Crystal; Symmetry; Functional; Lattice thermal conductivity in its best direction at 300 K by the Boltzmann equation in r2SCAN [W/(m K)]
Mg2AsN3; Cmc21; DFT-r2SCAN; 49.04